First-principles data

According to HSE06@PBE, GeSi5 in P-3m1, No. 164 (-2% strain applied along the [0001] axis) has a theoretical band gap of 0.87 eV.

According to HSE06, TaCsAs2O8 in C2/m, No. 12 has a theoretical band gap of 5.05 eV.

At the HSEsol level, Ta2RuC in P63/mmc (at 15 GPa) shows a theoretical band gap of 0.00 eV.

According to HSE06, Sn7SSe5Te in R3m, No. 160 (lattice parameters set to Pb7SSe5Te values) has a theoretical band gap of 0.50 eV.

At the PBEsol+DMFT level, Pt3Mo in Pm-3m, No. 221 (+0.75% isotropic strain within the (001) plane) shows a theoretical band gap of 0.00 eV.

According to HISS, Ag4PdCa5 in P4/mmm, No. 123 has a theoretical band gap of 0.00 eV.

At the LDA level, La2GeI2 in R-3m, No. 166 (pressurized to 4 GPa) (remark: doubtful: the gap is so narrow that the bands may be crossed or inverted) shows a theoretical band gap of 0.09 eV.

According to HSE06, GaB3P2Sb2 in Amm2, No. 38 has a theoretical band gap of 0.00 eV.

According to LDA, Cu2CdHfSe4 in P1 has a theoretical band gap of 0.26 eV.

At the LDA level, Na2SeS in P63mc (+1.6% biaxial strain in the (10-10) plane) shows a theoretical band gap of 0.53 eV.

According to M06-SX, Zn3STe2 in P3m1, No. 156 has a theoretical band gap of 1.31 eV.

According to r2SCAN-L, Zn4Cu3Ag in P4/mmm, No. 123 (+0.75% strain applied along the [001] axis) has a theoretical band gap of 0.00 eV.